Ti4GaAlN2 in P-6m2 by TM → density of states N(E) averaged over approximately E_F ± 0.4 eV 0.432 states/eV per atom
Nb2V3Ru in Cmmm by AM05 → density of states N(E) averaged over approximately E_F ± 0.4 eV 0.988 states/eV per atom
BiCu2F8 in C2/m by optB88-vdW → density of states N(E) averaged over approximately E_F ± 0.4 eV 0.606 states/eV per atom, largest atomic spin magnetic moment 0.000 μ_B
Sc10Sb3As3 in P-62m, Sn incorporated on the As sublattice (SnAs), substituted fraction x = 1/6 by LDA → density of states N(E) averaged over approximately E_F ± 0.4 eV 0.845 states/eV per atom
Rh3In3Ga in R-3m by N12 → density of states N(E) averaged over approximately E_F ± 0.4 eV 0.516 states/eV per atom
Ni3Pd3GeSi5 in P4mm, neutral Ge vacancy (VGe), 48-atom simulation cell by optPBE-vdW → density of states N(E) averaged over approximately E_F ± 0.4 eV 0.272 states/eV per atom
Zn6Pd5 in C2/m by PBEsol → density of states N(E) averaged over approximately E_F ± 0.4 eV 0.312 states/eV per atom
TaZr4Hf3N8 in P3m1, O incorporated on the N sublattice (ON) (site 3 of 8), 4.17% O doping by PBEsol → density of states N(E) averaged over approximately E_F ± 0.4 eV 0.280 states/eV per atom
Pd2BaSb2 in P4/nmm, As incorporated on the Sb sublattice (AsSb) (4-fold site), substituted fraction x = 1/12 by optB88-vdW → density of states N(E) averaged over approximately E_F ± 0.4 eV 0.518 states/eV per atom
MoWTaP3 in R3, vanadium incorporated on the W sublattice, substituted fraction x = 1/4 by rMS-RPBEl → density of states N(E) averaged over approximately E_F ± 0.4 eV 0.456 states/eV per atom
Pd3RuSi3Ge in Pm by vdW-DF-cx → density of states N(E) averaged over approximately E_F ± 0.4 eV 0.286 states/eV per atom, mixing enthalpy with respect to Pm RuPd3Ge4 and Pm RuPd3Si4 14.78 meV per atom
niobium monosulfide (NbS) in P-3m1, Mn incorporated on the Nb sublattice (MnNb), substituted fraction x = 1/18 by r2SCAN → density of states N(E) averaged over approximately E_F ± 0.4 eV 0.549 states/eV per atom, spin polarization P close to the Fermi level -2.15 %, total spin magnetic moment of the cell 3.999 μ_B, largest atomic spin magnetic moment 3.839 μ_B